First-principles data

- first TS on the Zr–O cleavage pathway for Cl⁻ attack on the ZrO$_2$ model cluster Zr(OH)$_3$-OZr(OH)$_3$ in aqueous solution, 3 further explicit waters, etchant at 1 mol/L, a path on which the metal first binds the new group; at this point: Zr-Cl forms: ωB97M-V/SMD//B3LYP-D4 Wiberg bond order of the Zr–Cl bond being formed 0.19